Calculated properties

## Bi at the Σ17 (530)[001] symmetric tilt grain boundary in bcc Mo, substituting on the most compressed Mo site, one solute atom per 0.87 nm²
r2SCAN results
remark: this method missed its lab check
ΔE_seg (bulk Mo substitutional reference, negative = exothermic segregation): -0.34 eV

## La at the coincidence interface of Mo(001) with TiN(001), substituting on the most compressed Mo site, one solute atom per 0.79 nm², matched at 8:9 surface cells, rotated by 45°, TiN strained by -0.7% and -0.7%
r2SCAN results
remark: not checked against measurements; an idealized interface, with no sites tried inside the TiN
ΔE_seg (bulk Mo substitutional reference, negative = exothermic segregation): -1.10 eV